DFT results

With PBEsol+D3(BJ), we obtain for monoclinic ordered In₀.₅Ga₀.₅AlBAs₃ (Pm) (remark: doubtful: it includes the strain energy of another functional's geometry) an energy of mixing from InAlBAs3 and GaAlBAs3 in the Pm structure of 1.277 meV/atom.